When a (11-20)-oriented hexagonal Mo3CrN4 surface in No. 187 (7.0 Å film) is calculated with GGA-PBE (remark: doubtful), the surface energy is 2.21 J/m².
When a (1 0 0)-oriented ε-Cu3Sn surface in No. 59 (8.5 Å film) is calculated with DFT-LDA (remark: doubtful: it includes the strain energy of another functional's geometry), the surface energy is 1.52 J/m².
We ran DFT-LDA on the (11-20) surface of GaAl3P3As in R3m (5.8 Å film) and found that its surface energy is 1.06 J/m².
When the (010) surface of Ni2Si in Pnma (7.4 Å film) is calculated with MACE-MPA-0 (machine-learned potential), the surface energy is 2.10 J/m².
Experimentally, TiO2 (rutile, P42/mnm) has a mean surface energy of 2.2 J/m² (calorimetry). We ran rSCAN on a (1 0 0)-oriented rutile titanium dioxide surface in No. 136 (9.2 Å film) (remark: doubtful: it includes the strain energy of another functional's geometry) and found that its surface energy is 0.91 J/m².
We ran GGA-PBE on a (0 1 0)-oriented orthorhombic TaW surface in No. 65 (18.5 Å film) and found that its surface energy is 2.72 J/m².
When the (11-20) surface of MgZnO2 in P3m1 (4.9 Å film) is calculated with SevenNet-0 (machine-learned potential), the surface energy is 1.16 J/m².
When a (1 1 0)-oriented orthorhombic Cd3SSe2 surface in No. 36 (12.7 Å film) is calculated with LAK (remark: doubtful: it includes the strain energy of another functional's geometry), the surface energy is 0.40 J/m².
We ran PW91 on the (110) surface of Ba2CaMoO6 in Fm-3m (11.8 Å film) (remark: doubtful: it includes the strain energy of another functional's geometry) and found that its surface energy is 0.92 J/m².
When a (10-10) slab of hexagonal cesium graphite (CsC8) in No. 191 (12.9 Å film) is calculated with PET-OMat-S (machine-learned potential), the surface energy is 2.35 J/m².
We ran r²SCAN on a (10-11)-oriented rhombohedral AlCu surface in No. 166 (9.6 Å film) (remark: doubtful: it includes the strain energy of another functional's geometry) and found that its surface energy is 1.02 J/m².
When a (11-20)-oriented trigonal Au3AgIn surface in No. 156 (6.9 Å film) is calculated with GGA-PBE, the surface energy is 0.67 J/m².